AgMgZn in P-6m2, no. 187
functional: r2SCAN meta-GGA
mean Bader atomic volume of magnesium: 6.4 Å^3
mean Bader atomic volume of silver: 25.3 Å^3
mean Bader atomic volume of zinc: 20.2 Å^3

F8Li2NaSi in P2/m, no. 10
functional: r2SCAN meta-GGA
formation energy relative to the convex hull: 45 meV atom⁻¹
cohesive energy: 4.34 eV/atom
density: 2.83 g cm⁻³

BaNbO8P2 in C2/m, no. 12
functional: r2SCAN meta-GGA
V/N: 14.6 Å3/atom

La2AuZn3 in Fmmm
functional: r2SCAN meta-GGA
density: 8.08 g cm⁻³

Na2TcI8 in C2/m
functional: r2SCAN+rVV10
V/N: 42.5 Å3/atom

MgCdTe2 in Pmn21
functional: r2SCAN+rVV10
energy offset between the first and second valence bands: 0.00 eV

CaGaSi in P63/mmc
functional: r2SCAN meta-GGA
ε″ (interband, 3 eV): 14
ε″ (interband, 5 eV): 7.6

Pd2Rh2Ru in P-3m1, no. 164
functional: r2SCAN meta-GGA
Ru 4d orbital occupancy per atom: 7.1
band center ε_4d − E_F of occupied Ru states: -3.31 eV
Rh 4d orbital occupancy per atom: 8.1
band center ε_4d − E_F of occupied Rh states: -3.02 eV
Pd 4d orbital occupancy per atom: 9.3
band center ε_4d − E_F of occupied Pd states: -2.75 eV

CuFeIn2Rh4 in P4/mmm, no. 123
functional: r2SCAN meta-GGA
mean Bader charge on iron atoms: 0.73 e
mean Bader charge on rhodium atoms: -0.57 e
mean Bader charge on copper atoms: 0.17 e
mean Bader charge on indium atoms: 0.70 e

AsO4Pd2 in P-1, no. 2
functional: r2SCAN meta-GGA
elastic constant C11: 116 GPa
elastic constant C12: 35.3 GPa
elastic constant C13: 32.0 GPa
elastic constant C22: 150 GPa
elastic constant C23: 31.9 GPa
elastic constant C33: 118 GPa

K2HgAcF8 in P-1
functional: r2SCAN meta-GGA
Hg magnetic moment: 0.32 μ_B

CoSc8Sn2 in Immm, no. 71
functional: r2SCAN meta-GGA
magnitude of the Co spin magnetic moment with spin-orbit coupling: 1.08 μ_B
total spin magnetic moment with spin-orbit coupling: 3.60 μB per formula unit

Cl6CoK2Li in P-3m1, no. 164
functional: r2SCAN+U+rVV10
electron eff. mass (ab plane): 1.6 m₀
m_e*[001]: 22 m₀

Sb6SnTe10 in R-3m, no. 166
functional: r2SCAN+rVV10
mean Bader atomic volume of tin: 24.9 Å^3
mean Bader atomic volume of antimony: 25.9 Å^3
mean Bader atomic volume of tellurium: 37.5 Å^3

MnO6Rh2 in P4_2/mnm, no. 136
functional: r2SCAN+U
EFG V_zz (Mn): -3.63 ×10²¹ V/m²
(V_xx − V_yy)/V_zz at the Mn site: 0.79
Mn quadrupolar coupling constant C_Q (absolute value): 29.0 MHz
maximum manganese nuclear quadrupole resonance (NQR) frequency: 7.94 MHz
EFG V_zz (Rh): -7.78 ×10²¹ V/m²
(V_xx − V_yy)/V_zz at the Rh site: 0.04

AmO8RbW2 in C2/c, no. 15
functional: r2SCAN meta-GGA
electron DOS mass m_de: 26 m₀
effective density of states in the conduction band at 300 K: 3.4e+21 cm^-3
energy separation to the next conduction band of the same spin: 1.42 eV
hole mass: 42 m₀
hole DOS effective mass: 17 m₀
N_v at 300 K: 1.8e+21 cm^-3